HISS run on Zr2TiS6 (C2/m), sheet, 2 layers finished: calculated minimum direct energy gap = 1.968 eV
r2SCAN meta-GGA run on Al₂CuIr (Cmme), Si-on-Al substitution (12-fold site), substitution level 1/24 finished: density of states N(E) averaged over approximately EF ± 0.4 eV = 0.133 states/eV per atom
SG4 run on Ir₂Ca₃Si₄ (C2/m), Na-on-Ca substitution (8-fold site), substitution level 1/9 finished: density of states N(E) averaged over approximately EF ± 0.4 eV = 0.399 states/eV per atom
PET-OMat-S (machine-learned potential) run on AuPtCa₂ (Fm3̄m), neutral interstitial N, 32-atom cell, chemical potentials of the pure elements finished: formation enthalpy = 0.3 eV
PET-MAD-S 1.6 (machine-learned potential) run on V2MoSi2 (P4/mbm) finished: formation energy per atom = -0.5 eV atom⁻¹
r2SCAN meta-GGA run on Fe₃B₂ (P4/mbm) finished: density of states N(E) averaged over approximately EF ± 0.2 eV = 0.395 states/eV per atom, near-EF spin polarization = -30.09 %, largest on-site spin moment = 2.735 μ_B
GGA-PBEsol run on CaGe₂, (112̄0)-cut slab, ~10 Å thick finished: lattice parameter a = 5.689 Å, lattice constant b = 6.850 Å, average nearest-neighbour interatomic distance = 2.652 Å, vertical height h between the lowest and highest atoms = 7.940 Å
r2SCAN meta-GGA run on SnPb₅S₅Te (Cm), neutral native Pb interstitial, supercell size: 36 atoms finished: calculated largest spacing between adjacent energy levels near the Fermi level = 0.571 eV, calculated HOMO-LUMO energy gap ΔEHL = 0.158 eV
GGA-PBEsol run on Nb₂TiHfGe₂ (I4mm), (1 0 0)-oriented surface, 3.8 Å slab finished: work function φ = 4.0 eV
optB88-vdW run on Ni₂Ge (P6̄2m), neutral Ge-on-Ni antisite (13-fold site), 27-atom host supercell, Ge-rich regime (remark: doubtful: it includes the strain energy of another functional's geometry) finished: formation enthalpy = 1.7 eV
PET-OMat-S (machine-learned potential) run on ZrRuPdGa (I-4m2), (100) surface, 6.3 Å film finished: γ_surf = 1.7 J/m2
BLYP run on InGa5Sb6 (P3m1), neutral Sb vacancy (site 1 of 6), 36-atom cell finished: calculated HOMO-LUMO energy gap ΔEHL = 0.000 eV
GGA-PBEsol run on Sn₂Mn₃ (R3̄m), (101̄1)-oriented surface, 8.9 Å slab (remark: not the ground state; doubtful: the cells may be in different spin or electronic states, so their differences needn't come from the stated change) finished: γ_surf = 1.3 J/m2
HSE06 hybrid DFT run on Sn₂InTe₄ (I4̄2d), (1 1 0)-oriented surface, 11.1 Å slab finished: density of states N(E) averaged over approximately EF ± 0.2 eV = 0.112 states/eV per atom
GGA-PBEsol run on Ag3AuAl2 (Amm2) finished: mean atomic volume = 16 A^3/atom
MACE-MPA-0 (machine-learned potential) run on AlAuNiZr (P6̄m2), Pd-on-Ni substitution, substitution level 1/8 finished: ΔE_sub = -0.5 eV
WC run on ordered Sc₀.₂₅Al₀.₇₅N (P3m1), Si-on-Al substitution (site 4 of 6), substitution level 1/18 (remark: doubtful: the moment doesn't fit the electron count, so bands are partly filled on this k-mesh) finished: net magnetic moment of the simulation cell (spin only) = 0.842 μ_B, largest on-site spin moment = 0.139 μ_B
r2SCAN meta-GGA run on A15 IrNb₃, Ge-on-Ir substitution, substitution level 1/8 finished: ΔE_sub = 0.7 eV
GGA-PBEsol run on stannite-type SnCu₂MgSe₄, neutral Sn-site vacancy, 32-atom cell, chemical potentials of the pure elements (remark: doubtful) finished: formation enthalpy = 3.2 eV
HSE06 hybrid DFT run on ordered Ga₀.₅Al₀.₅P (R3̄m) (remark: doubtful: it includes the strain energy of another functional's geometry) finished: formation energy per atom = -0.4 eV atom⁻¹
HSE06 hybrid DFT run on SnAu₂SrS₄ (I222) finished: average electron effective mass = 0.39 m_0
B3LYP run on NaCsSb (I4/mmm), As-on-Sb substitution, substitution level 1/10 (remark: doubtful) finished: calculated largest spacing between adjacent energy levels near the Fermi level = 0.864 eV, calculated HOMO-LUMO energy gap ΔEHL = 0.864 eV
HISS+SOC run on WN₂ (P6₄22), (112̄0)-oriented surface, 12.6 Å slab finished: calculated E_gap = 0.0 eV
r2SCAN meta-GGA run on Cu₂NiCo (C2/m) finished: ρ = 9.091 g/cm3, average nearest-neighbour interatomic distance = 2.407 Å, lattice parameter a = 8.221 Å, lattice constant b = 4.914 Å, c-axis lattice parameter = 5.989 Å, angle between the a and c axes of the conventional cell = 132.4 °